First-principles data

[HISS] ScInSb₂Te₆ (Imm2, orthorhombic) (remark: doubtful: it relaxed to a cell whose proportions differ from the given one's by over 8%): calculated E_g = 0.24 eV
[LDA] NbTi₃N₄ (Pmmm, orthorhombic) (remark: doubtful: it includes the strain energy of another functional's geometry): formation energy from the elements = -2.21 eV atom⁻¹
[r²SCAN] In₄PAs₃ (P4̄m2, tetragonal): θ_D from the mean sound velocity = 261.1 K
[r²SCAN] RbNa₂Sc₃S₆ (Cm, monoclinic): mean atomic volume = 22.1 Å^3/atom
[r²SCAN+D3(BJ)-ATM] LiCuGa₂Se₂S₂ (C2, monoclinic): mean atomic volume = 20.3 Å^3/atom
[MS-PBEl] Cu₂HgGeTe₂SSe (Cm, monoclinic): density of states within about 0.2 eV of the Fermi energy = 0.070 states/eV per atom
[r²SCAN] PdIn (P6/mmm, hexagonal): mean atomic volume = 20.3 Å^3/atom
[GLLB-SC] Al₂B₃N₅ (Imm2, orthorhombic), -1% equibiaxial strain in (001): calculated smallest valence-to-conduction band gap at the same k-point = 5.583 eV
[HSE06] Co2ZnSn (Fm-3m), +0.8% biaxial strain in the (110) plane: net spin moment = 0.85 μ_B/atom
[rVV10] 1T-NbSe₂: unit-cell parameter a = 3.525 angstrom, c-axis length = 6.326 angstrom, ρ = 6.120 g cm⁻³, mean nearest-neighbour (NN) spacing = 2.641 angstrom, shortest Se–neighbor distance in the first coordination shell = 2.641 angstrom, longest Se–neighbour distance in the first coordination sphere = 2.641 angstrom [observed: a = 3.53, c = 6.29 Å (1T); NbSe2 (hexagonal, P63/mmc): density = 6.3 g/cm³ (298 K)]
[HSE06] Ag2Ga2SSe3 (C2): Γ-point frequency of the computational cell's topmost phonon branch = 340.0 cm^-1
[HSE06] Sc₂GaAl₂N₅ (R3̄m, rhombohedral): calculated E_g = 1.73 eV